Calculated properties

At the RPBE-D3//r2SCAN+rVV10 level, HCOOH adsorbed on α-cristobalite SiO2(101) with 4.9 single silanols per nm² (coverage 0.61 per nm², intact) (remark: the same calculation in r2SCAN+rVV10 missed its lab check) shows an adsorption energy, negative when adsorption is favourable of -0.67 eV.
At the RPA+rSE@PBEsol//r2SCAN+rVV10 level, EtOH adsorbed on Si(100)-(2×1), with one OH and one H on each dimer, and every OH on the same side of the row (coverage 0.85 per nm², intact) (remark: not checked against measurements) shows an adsorption energy, negative when adsorption is favourable of -0.81 eV.
At the RPBE-D3//r2SCAN+rVV10 level, AlHMe2 adsorbed on amorphous Al2O3 with 7.2 OH per nm² (non-dissociative adsorption, θ = 0.90 nm⁻²) (remark: not checked against measurements; one small patch, and a learned potential made the glass; counts from the monomer, though the vapour can be largely dimers; the surface is metastable, as it has a lower form; a bond of the surface opens) shows an adsorption energy, negative when adsorption is favourable of -1.77 eV.